Hf6ZnSn2, (10-10) film, about 13 Å thick (on the ordered crystal's own axes), with Sb for the outermost Sn
functional: PBEsol
vacuum work function: 3.96 eV

MoSSe (Pnnm), freestanding sheet, 1 ML
functional: rVV10
mh* (harmonic average over directions): 0.633 m_e